Calculated properties

Within DFT (LDA), zinc-blende gallium phosphide(110) surface (F-43m, No. 216) (slab thickness = 3.9 Å) (remark: doubtful: it includes the strain energy of another functional's geometry) is found to have a surface energy σ of 0.78 J m-2. Measurements on the (110) surface of GaP (F-43m) find a surface energy of 1.9 J/m² (zinc-blende, (110) face). The (10-10) surface of wurtzite ZnS (P63mc) (16.7 Å film) was studied in DFT (PBEsol) (remark: doubtful: it includes the strain energy of another functional's geometry), where its surface energy σ equals 0.48 J m-2. Within PET-OMAD-S (machine-learned potential), the (11-20) surface of MgZnSe2 (P3m1) (4.1 Å film) is found to have a surface energy σ of 0.35 J m-2. Within rigid-ion Morse (force field), rutile tin dioxide(100) surface (P4_2/mnm, No. 136) (slab thickness = 7.2 Å) is found to have a surface energy σ of 2.19 J m-2.